Calculated properties

compound & system & theory & remark & result \\
\hline
hydroxylated monoclinic HfO2(-111) surface (2.3 terminal OH/nm², 2.3 bridging OH/nm²) & surface O atom (bonded to 2 Hf, and to C of the adsorbate; 0.6 Å below the adsorbate-free surface's top heavy atom) beside intact adsorbed CoCp(CO)2, coverage 0.76 per nm² & r2SCAN ΔSCF on r2SCAN+rVV10 geometries & its lab check passed, but had no case like this; a bond of the surface opens & initial-state component of the O 1s binding energy shift with respect to the substrate line 1.11 eV \\
a-Al2O3 functionalized with OH at 7.2 groups/nm² & surface O atom (bonded to Mo of the adsorbate; 2.0 Å above the adsorbate-free surface's top heavy atom) beside reacted MoF6 (split into F5MoO (with O from the slab, with no bond to the surface) and F (on Al)), coverage 0.90 per nm² & r2SCAN ΔSCF on r2SCAN+rVV10 geometries & its lab check passed, but had no case like this; one small patch, and a learned potential made the glass; the surface is metastable, as it has a lower form; includes a rearrangement of the slab; other products may be lower & initial-state component of the O 1s binding energy shift with respect to the substrate line 1.98 eV \\
amorphous SiO2 after drying, with 1.4 free OH/nm² and exposed, strained Si centers & O atom (bonded to C, and to Si of the surface) of intact adsorbed HCOOH, coverage 0.69 per nm² & r2SCAN ΔSCF on r2SCAN+rVV10 geometries & not checked against measurements; one small patch, and a learned potential made the glass; the surface is metastable, as it has a lower form; at best metastable, as a reacted form is lower & initial-state O 1s chemical shift referenced to C-bonded O in the free HCOOH molecule 3.38 eV \\